DFT results

Ge₂Sn₂S₃Te (No. 38); rVV10; lowest zone-centre optic mode frequency (negative when imaginary) -144.0 1/cm
In₃Al₃P₅N (No. 156); r2SCAN; lowest zone-centre optic mode frequency (negative when imaginary) 41.15 1/cm
VRuCoSi3 (R3m); SevenNet-l3i5 (machine-learned potential); lowest zone-centre optic mode frequency (negative when imaginary) 79.57 1/cm
GeSi₄C (No. 8); r2SCAN; lowest zone-centre optic mode frequency (negative when imaginary) 116.3 1/cm
TiV₂Ru (No. 216), under an applied pressure of 3 GPa; r2SCAN; lowest zone-centre optic mode frequency (negative when imaginary) 224.8 1/cm
KNaZn2Sb2 (P-3m1); PET-OMAD-S+D3(BJ) (machine-learned potential); lowest zone-centre optic mode frequency (negative when imaginary) 38.47 1/cm; mean κ_lat (T = 300 K) 1.396 W/(m·K); κL (⊥ c, 300 K) 1.864 W/(m·K); lattice contribution to the c-axis thermal conductivity at room temperature 0.458 W/(m·K); directionally averaged lattice thermal conductivity at room temperature without isotope scattering 1.403 W/(m·K)
TaPd (P4/nmm), -0.8% uniaxial strain along [100]; HISS; lowest zone-centre optic mode frequency (negative when imaginary) 142.9 1/cm
TiTa4Mo (C2/m); r2SCAN; lowest zone-centre optic mode frequency (negative when imaginary) 103.1 1/cm
MgTe (No. 166), +2% [112̄0] uniaxial strain, lateral dimensions fixed; vdW-DF; lowest zone-centre optic mode frequency (negative when imaginary) 55.19 1/cm
Ca₂HfOS₃ (No. 71); AM05; lowest zone-centre optic mode frequency (negative when imaginary) -145.7 1/cm
MnPd (No. 65); PBEsol (remark: not the ground state); lowest zone-centre optic mode frequency (negative when imaginary) 82.85 1/cm
Lu₂C₃N₆ (No. 155), (101̄0) in-plane biaxial strain of +0.75%; PBEsol; lowest zone-centre optic mode frequency (negative when imaginary) 79.09 1/cm; mean high-frequency relative permittivity 3.970; n∞ (orientational average) 1.992
Mg₃STe₂ (No. 164), (101̄0) in-plane biaxial strain of -1%; PBEsol; lowest zone-centre optic mode frequency (negative when imaginary) 68.74 1/cm
A15 V₃Pt (No. 223), (001) in-plane biaxial strain of +2.4%; HSE06; lowest zone-centre optic mode frequency (negative when imaginary) 103.4 1/cm
stannite Cu2ZnGeSe4 (I-42m), -3.6% uniaxial strain along [100], other dimensions held; PBEsol; lowest zone-centre optic mode frequency (negative when imaginary) 52.39 1/cm
Ti₂Mn₃Fe (No. 166); r2SCAN (remark: doubtful); lowest zone-centre optic mode frequency (negative when imaginary) 170.9 1/cm
Ca2Co3Au (R-3m), +2% biaxial strain in the (10-10) plane; CHGNet 0.3.0 (machine-learned potential); lowest zone-centre optic mode frequency (negative when imaginary) -72.24 1/cm
AuC₄N₃ (No. 46); PET-OMat-S+D3(BJ) (machine-learned potential); lowest zone-centre optic mode frequency (negative when imaginary) -115.6 1/cm
Na₂InNbO₄ (No. 121); PBEsol; lowest zone-centre optic mode frequency (negative when imaginary) -111.2 1/cm; mean high-frequency relative permittivity 4.337; n∞ (orientational average) 2.082; optical birefringence (extraordinary minus ordinary) -0.042
MgLaZn₂Ga (No. 119); PBEsol; lowest zone-centre optic mode frequency (negative when imaginary) 92.17 1/cm; phonon-limited in-plane resistivity ρab at room temperature 28.01 μΩ-cm; e-ph resistivity at room temperature (I ∥ c) 30.16 μΩ-cm; electron-phonon coupling strength λ 0.425; mean free path le of conduction electrons at room temperature 5.841 nm
Sr₂SbBr (No. 123); SOGGA; lowest zone-centre optic mode frequency (negative when imaginary) 44.38 1/cm
Mg₃Zr₂ (No. 166), (0001) in-plane biaxial strain of +2%; r2SCAN; lowest zone-centre optic mode frequency (negative when imaginary) 65.99 1/cm
ZrNi₆Al (No. 123), under an applied pressure of 8 GPa; EAM (force field); lowest zone-centre optic mode frequency (negative when imaginary) 132.4 1/cm
TiPtSe3Te (P3m1); rVV10; lowest zone-centre optic mode frequency (negative when imaginary) 29.54 1/cm